First-principles data

compound  functional  result
O–Si⁴⁺–O hop of Sb around site 105 (∠Si–O–Si = 144° and 167°) in a-SiO₂ with one V_O  HSE06 (VASP, on relaxed structures, arrangements: 3)  net energy change on hopping -0.620 eV
Si migration along Al–Si³⁺–O (Al substituting for Si⁰) at the Si(110)/SiO₂ interface (model E, entry 3, Si–Si distance 2.30 Å, Si–O–Si angle 122°)  r²SCAN (VASP, on a learned potential's structure, mesh: 2)  migration energy 2.14 eV
Ga_Si in the film at the a-Ti₀.₃₃Si₀.₆₇/Si interface (sample 4, site 1, neighbors: 4 Si)  r2SCAN  extra volume due to the impurity atom 3.60 Å^3; residual energy (dopant removed) 0.0021 eV; absolute residual volume change after dopant removal 0.20 Å^3
Σ3(111) Cu bicrystal with O inserted at grain-boundary interstitial site 3 (3× supercell)  r²SCAN (our DFT code, on a learned potential's structure, mesh ang: 28, transmission mesh ang: 130)  grain boundary specific resistivity 1.805 fΩ m²